Simulation summary

[r²SCAN+rVV10] a-SiO2 surface, F surface density 4.1 nm⁻², etch step (*O)2SiF2 + F(g) → (*O)SiF3 + *O• (F• breaking the Si-O back bond, from the Si side), at a site where one Si atom starts bonded to F at 1.56, F at 1.58, O at 1.60, O at 1.61 Å, 1.45 nm² cell (remark: one patch of a glass that a learned potential made; one site of one small amorphous model; the surface is metastable, as it has a lower form): zero-point vibrational energy correction to the barrier from the adsorbed state = 0.00 eV